Q: What does r²SCAN on HSE06 geometries give for Sc on Hf's site next to interstitial Li in monoclinic HfO2 (space group P21/c) (charge +1, spin 1/2, about C1 symmetry, nucleus: Hf with 7 O at 2.03 to 2.27 Å, 2.27 Å from the atom with the most spin) (remark: the isotropic part lacks core polarization)?
A: The ¹⁷⁷Hf isotropic hyperfine parameter a_iso is -11.1 MHz and the ¹⁷⁷Hf anisotropic hyperfine parameter b (A∥ = a + 2b) is -0.32 MHz.